crystal	symmetry	case	functional	remark	b(⁹¹Zr) (axial hf coupling, A∥ = a + 2b) [MHz]
m-ZrO2	-	Cl(O)–H(i) complex, charge -1, spin 1/2, on the O site with 3 Zr at a mean 2.09 Å, about C1 symmetry, nucleus: Zr with 6 O at 2.04 to 2.38 Å, 1 H at 2.11 Å and 1 Cl at 2.73 Å, 3.56 Å from the atom with the most spin	r2SCAN on HSE06 geometries	hardly checked against measurements for such a metal; the orbital term is left out, and may be large; the isotropic part lacks core polarization; in a test radical the isotropic part was over 25% off the all-electron value	0.83
HfZrO4	No. 7	Ti(Hf)–Y(Hf) complex, polar orthorhombic phase, Hf and Zr in alternate (001) planes, charge 0, spin 1/2, about C1 symmetry, nucleus: Zr with 7 O at 2.03 to 2.29 Å, 2.27 Å from the atom with the most spin	r2SCAN on HSE06 geometries	hardly checked against measurements for such a metal; a lower, rearranged state exists; the isotropic part lacks core polarization; in a test radical the isotropic part was over 25% off the all-electron value	-0.54